| formula | system | theory | remark | result |
|---|---|---|---|---|
| amorphous Al2O3 film with TiN(001) top and bottom electrodes and 5.2 × 10¹⁴ cm⁻² of extra oxygen | added Y atom (bonded to 7 O at 2.20 to 2.71 Å; 3.6 Å into the amorphous Al2O3 from the electrode's outer plane) at Y on Al's site (3.6 Å into the amorphous Al2O3 from the electrode's outer plane) in a stack | r2SCAN ΔSCF | atoms' shifts narrowly missed their lab check; one small model of the interface; the stack has a lower, rebuilt form; includes a wider rearrangement of the stack; atoms move off their sites; the oxide's binding energies are probably too high | Y 3d XPS binding energy difference (solid vs. Fermi level minus gas-phase YF3 vs. vacuum level) -7.74 eV |
| a-Y2O3-coated a-SiO2 | mean line of the regular Y atoms inside the amorphous Y2O3 in a stack | PBEsol ΔSCF on HSE06 geometries | one small model of the interface | Y 3d binding energy relative to gas-phase YF3 (solid referenced to the valence band maximum of amorphous Y2O3, gas to the vacuum level) -10.44 eV |